Calculated properties

[HSE06] indium gallium zinc oxide (InGaZnO4) in P2/m, complex of gallium on the zinc site and a nitrogen dopant on an oxygen site (GaZn–NO), Ga and Zn ordered in rows, charge +1, spin 1/2, on the O site with 2 Ga and 2 Zn at a mean 2.03 Å, about Cs symmetry, nucleus: O with 2 Ga at 1.89 to 2.17 Å and 2 Zn at 1.96 to 1.99 Å, 2.79 Å from the atom with the most spin, mean of 2 alike (remark: the sign means little, as η is near 1): quadrupole coupling eQVzz/h of ¹⁷O = 2.53 MHz, field-gradient asymmetry η = 0.97
[PBEsol on HSE06 geometries] monoclinic hafnium(IV) oxide, interstitial titanium (Ti_i), charge -1, spin 1/2, about C1 symmetry, nucleus: Ti with 6 O at 2.05 to 2.64 Å and 3 Hf at 2.51 to 2.79 Å, part of the defect and with the most spin (remark: transition-metal guests' couplings missed their lab check; the orbital term is left out, and may be large): axial ⁴⁷Ti hyperfine coupling b (A∥ = a + 2b) = -10.0 MHz
[PBEsol] phosphorus substituted for molybdenum at the (112)[1-10] symmetrical tilt grain boundary in C11b-structured MoSi2, one solute atom per 0.82 nm² (remark: not checked against measurements; the solute relaxes over 1 Å off that site): segregation energy from a substitutional site in bulk MoSi2 (negative if bound) (most stable site) = -2.42 eV
[PBEsol + Boltzmann transport with a constant mean free path] ZrTi2Ni9 in R-3m, r2SCAN structure (remark: not checked against measurements): transverse orbital magnetoresistance Δρ/ρ (averaged over three axes, with field times mean free path at 100 T nm) = 1.1 %, transverse orbital magnetoresistance Δρ/ρ (averaged over three axes, with field times mean free path at 1000 T nm) = 42 %, longitudinal orbital magnetoresistance Δρ/ρ (averaged over three axes, with field times mean free path at 100 T nm) = 0.39 %, longitudinal orbital magnetoresistance Δρ/ρ (averaged over three axes, with field times mean free path at 1000 T nm) = 11 %